At the DFT (r2SCAN) level, an O atom (bonded to 3 Ga; 2.47 Å from the defect) at an O vacancy (charge 0; the missing O was bonded to 1 In, 1 Ga and 1 Zn; nearest metals Ga at 1.5 Å, Zn at 1.7 Å, In at 2.1 Å, Ga at 2.8 Å and Ga at 3.3 Å) in amorphous InGaZnO4 of low density (5.53 g/cm³) (remark: not checked against measurements; a learned potential made the glass; with the core hole its sign may differ) shows an initial-state O 1s binding-energy shift (relative to its element's mean in the defect-free film) of 0.86 eV and an initial-state O 1s binding-energy shift (relative to the same atom without the defect) of -0.01 eV.